{"formula": "reaction CHCHCCH(O)CH2CH2CC* + O* → CCHCCH(O)CH2CH2CC* + OH* on the Ir(100) surface", "xc": "rev-vdW-DF2", "C-H distance in the transition state (breaking bond) [Å]": 1.40, "H-O distance in the transition state (forming bond) [Å]": 1.25, "magnitude of the transition state's imaginary frequency (rigid slab) [cm-1]": 1544, "net Bader charge on the adsorbate in the transition state [e]": -1.82, "zero-point correction to the forward barrier [eV]": -0.16}
{"formula": "CH3CH2I(ads) → CH3CHI(ads) + H(ads) on Rh(111) at an I precoverage of 5.0 nm⁻²", "case": "periodic surface cell of 1.01 square nanometres", "xc": "rev-vdW-DF2", "C-H distance in the transition state (breaking bond) [Å]": 1.44, "magnitude of the transition state's imaginary frequency (rigid slab) [cm-1]": 703, "net Bader charge on the adsorbate in the transition state [e]": 0.08, "zero-point correction to the forward barrier [eV]": -0.16}